formula & system & theory & remark & result \\
\hline
(2×1) reconstruction of clean Si(001) & gain peak (mostly the scissor of PH2 bonded to Ge) in the infrared difference spectrum (after less before, reacting groups only, field normal to the surface, 20 cm-1 line width) of the step PH3(g) → PH2* + H* (at the two atoms of one dimer (bare Ge and bare Ge)), lateral cell size 2.4 nm² & r2SCAN+rVV10 & not checked against measurements; this method's intensities are noisy on Si and Ge, and weak ones by twofold or more; the product may have lower forms & infrared intensity gained (per cell, as that of one line of the same height) 1.1 km/mol \\
M-phase (P21/c) HfO2 (001) film with 2 layers of metal ions and vacuum on both sides & surface loading of 2 H2O for every 26 Å² of each face & HSE06 on r2SCAN+rVV10 geometries & not checked against measurements; sensitive to the arrangement of H; the k-mesh can miss a band edge & ionisation energy (mean of both faces) 7.19 eV; electron affinity (mean of both faces) 1.12 eV; calculated band gap (counting any surface states) 6.1 eV \\
reaction RhCl(CO)2* + AlCl3* → AlCl4* + Rh(CO)2* on the Al/Rh-terminated RhAl(110) surface & - & harmonic transition-state theory on optB88-vdW//rev-vdW-DF2 & the same calculation in rev-vdW-DF2 missed its lab check on barriers; a lower path, on which other bonds change too, may exist; only an estimate, as no saddle converged & log10 of the forward rate constant in s⁻¹ (200 °C, per site at unit coverages) 11.5; log10 of the forward rate constant in s⁻¹ (300 °C, per site at unit coverages) 11.9; log10 of the forward rate constant in s⁻¹ (400 °C, per site at unit coverages) 12.1; log10 of the backward rate constant in s⁻¹ (300 °C, per site at unit coverages) 8.2 \\
gas-phase DEA reaction CHFBrI + e⁻ → CFBrI⁻ + H & - & CCSD(T)//ωB97X-D3(BJ) & not checked against measurements & thermochemical threshold energy at 0 K 1.60 eV \\
Si–O bond cleavage in Si(OSiH3)(OH)2-OSiH3 (SiO2 cluster model) by HF with acetic acid in aqueous solution & associative reaction path, 1 M etchant as a preformed complex, 3 added explicit waters & ωB97M-V/SMD//B3LYP-D4 & this method missed its lab check; in ωB97M-V/SMD it lies below a neighboring minimum, so is no barrier from that side & Gibbs energy of the second transition state relative to the separated reactants (H transfer, 25 °C) 36.4 kJ/mol; Gibbs energy of the third transition state relative to the separated reactants (Si-O breaks, 25 °C) 32.3 kJ/mol \\
clean GaSb(110) surface & reaction Te (adatom) + Sb (top layer) → Te (top layer) + Sb (adatom) (an adatom's exchange into the top layer), 1.58 nm² slab cell & RPBE//r2SCAN+rVV10 & not checked against measurements & reaction energy 0.00 eV \\
AsH3 adsorbed on W(110), with half a layer of O in threefold hollows (2×1) & coverage 0.88 per nm², intact & RPBE & at best metastable, as a reacted form is lower in r2SCAN+rVV10 & shortest bond from adsorbate As to surface W 2.70 Å \\
clean Si0.75Ge0.25(001)-2×1 & band of the antisymmetric Ge-H stretch of GeH3 bonded to Si (one mode per cell) at the reacting site after the step GeH4(g) → GeH3* + H* (at the two atoms of one dimer (bare Si and bare Si)), lateral cell size 2.4 nm² & r2SCAN+rVV10 & not checked against measurements; this method's intensities are noisy on Si and Ge, and weak ones by twofold or more; the product may have lower forms & infrared intensity (per cell, field normal to the surface) 0.0 km/mol \\
perovskite SrTiO3 with 1 Zr for Ti in 4 formula units & (111) film clamped to the lattice of SrRuO3, space group P1 & r2SCAN+rVV10 & not checked against measurements; for one orientation of the dopants & largest displacement of O from its ideal site 0.40 Å \\
interstitial Al solute atom in hydrogenated amorphous silicon carbonitride SiCN:H (39% H) & net charge +1, mean of the cells & DFT (r2SCAN) & the glass is a bond-switching model & Bader charge of Al (at the transition state of migration) 1.59 e; net spin moment (at the transition state of migration) 0 μB; distance from Al to its nearest atom (at the transition state of migration) 1.73 Å; strain energy of the glass (at the transition state of migration) 3.07 eV \\
gas-phase reaction MoOCl4 + Si(OOH)(OSiH3)3 → Mo(OOSi(OSiH3)3)(OH)Cl4 & second reactant: a molecular model of a hydroperoxide; surface modeled: silica & r2SCAN-D4//ωB97X-D3(BJ) & not checked against measurements & reaction enthalpy at 298 K -6.6 kJ/mol \\
Co_W-V_S defect pair in a free-standing 2H-WS2 monolayer & - & rev-vdW-DF2 & not checked against measurements & formation energy when neutral (from hcp Co, bcc W and α-S) 5.03 eV \\
breaking of the H–I bond of surface-bound HI, giving H* and I*, on Mo(110) predosed to 6.2 I per nm² & simulation cell of 1.12 nm² in the surface plane & rev-vdW-DF2 & this method missed its lab check on clean surfaces' barriers; the clean surface's value is doubtful & energy of the transition state less that on the clean surface, both relative to the gas 0.70 eV \\
dissociative ionization of gaseous TiH2F into TiHF + H⁺ + 2 e⁻ by electron impact & - & B2GP-PLYP-D3(BJ)//ωB97X-D3(BJ) & not checked against measurements & thermochemical threshold energy at 0 K 16.19 eV \\
clean (111) surface of iridium & C atom (bonded to 3 H and Si; one of 3 alike) of intact adsorbed SiMe3Cl, areal coverage of 0.98 per square nanometer & r2SCAN on r2SCAN+rVV10 geometries & at best metastable, as a reacted form is lower & Bader charge of C (ground state) -0.81 e; Bader charge of C (with the core hole, counting its charge) -1.45 e; adsorbate's gain of Bader electrons with the core hole (which overstates the charge transfer) 0.30; range of the initial-state C 1s shifts over the like atoms (highest less lowest) 0.19 eV \\
dicobalt hexacarbonyl tert-butylacetylene adsorbed on α-cristobalite SiO2(101) with 2.4 OSiMe3 and 2.4 OH per nm² & associative (non-dissociative) adsorption at 0.61 nm⁻² & r2SCAN+rVV10 & one of several forms of this termination & deformation energy of the surface 0.04 eV; deformation energy of the adsorbate 0.02 eV; interaction energy of the deformed adsorbate and surface -0.73 eV; nonlocal dispersion term of the adsorption energy -0.57 eV \\